1. CHCHCHCHC adsorbed on the (131) surface of C54-phase TiSi2 with mixed Si/Ti termination (lattice parameters a < b < c): rev-vdW-DF2 shortest interfacial C–Si bond, adsorbate C to surface Si 1.85 angstrom, shortest interfacial C–Ti bond, adsorbate C to surface Ti 2.19 angstrom, shortest interfacial H–Ti bond, adsorbate H to surface Ti 1.99 angstrom, r_max(C–C), adsorbate-internal bonds 1.45 angstrom, d_max(C-H) within the adsorbate 1.13 angstrom